Calculated properties

When a gallium vacancy near the interface of Al$_{2}$O$_{3}$ with the As-terminated (001) surface of In$_{0.5}$Ga$_{0.5}$As (d = 5.4 Å into In$_{0.5}$Ga$_{0.5}$As, interface 1: upper As-term. In$_{0.5}$Ga$_{0.5}$As(001)/Al$_{2}$O$_{3}$) is calculated with HSE06 (remark: one site in one model; a metastable level; the defect moves or rebonds away from this site; this method missed its lab check), the defect transition level (+3/+2) above E$_{V}$ of In$_{0.5}$Ga$_{0.5}$As is 0.12 eV and the defect transition level (0/-1) above E$_{V}$ of In$_{0.5}$Ga$_{0.5}$As is 0.36 eV.